DFT results

r2SCAN+rVV10 run on monoclinic zirconium nitride (Zr5N2) (C2/c), (010) surface plane finished: vacuum work function = 3.49 eV
r2SCAN run on monoclinic scandium telluride (Sc5Te6) (C2/m), (131) surface plane finished: vacuum work function = 3.60 eV
r2SCAN run on orthorhombic intermetallic LiMg2Ag2 (001) (Cmcm) finished: vacuum work function = 3.83 eV
r2SCAN run on hexagonal calcium nickel boride (CaNi4B) (P6/mmm), (11-22) surface plane, NM calculation finished: vacuum work function = 3.73 eV
r2SCAN run on orthorhombic V5SiC2 (010) (Immm) finished: vacuum work function = 3.42 eV
r2SCAN+rVV10 run on rhombohedral iridium sulfide (Ir3S8) (R-3), (3-1-21) surface plane finished: vacuum work function = 5.48 eV
r2SCAN run on B8 AlAs (10-10) finished: vacuum work function = 5.42 eV
PBEsol run on Ti4Nb3Mo2 (P-1), (212) surface finished: vacuum work function = 4.57 eV